Simulation summary

formula; case; method; remark; result
freestanding ZrO2 membrane with (101) faces and 5 cation layers, derived from the polar oIII polymorph (Pca2_1); polar axis [001], no adsorbates; r²SCAN+rVV10; "not checked against measurements; it may have no barrier to the lower form; only metastable"; "avg. O bond length (O CN = 2, positive polar face) 2.04 angstrom; mean QTAIM charge of O with 2 nearest-neighbour cations at the polarisation's positive face -1.32 e; avg. O bond length (O CN = 3, positive polar face) 2.16 angstrom; mean QTAIM charge of O with 3 nearest-neighbour cations at the polarisation's positive face -1.32 e"
A-lanthanum sesquioxide; Si_{La}-Ge_{La} associate, charge 0, C1 but nearly Cs symmetry, local vibrational mode: the 2nd highest of 4 found about its light atoms; PBEsol at r²SCAN's lattice; its lab check passed, but had no case like this; wave number within the harmonic approximation 798 cm⁻¹
4H-SiC(0001) slab with one OH adsorbed on every first-layer Si atom; "band of the Si-O stretch of OH bonded to Si (mixed with the rock of CH3 bonded to Si; 2 modes per cell) at the reacting site after the step O-H* + SiMe3(NMe2) → O-SiMe3* + HNMe2, cell covering 1.0 square nanometres"; rev-vdW-DF2; "an idealized termination; the product may have lower forms"; mean harmonic wavenumber weighted by IR intensity 840 cm⁻¹
amorphous In-Ga oxide (In:Ga = 2:1); "O atom (bonded to 3 In and 1 Ga; 2.95 Å from the defect) at interstitial H (charge +1; as a hydroxyl; nearest metals In at 2.3 Å, In at 2.5 Å, In at 2.8 Å, In at 2.8 Å and In at 2.8 Å)"; LAK on r²SCAN geometries; "such values missed their lab check; a learned potential made the glass"; ¹⁷O quadrupole coupling C_Q (eQV_zz/h) 3.17 MHz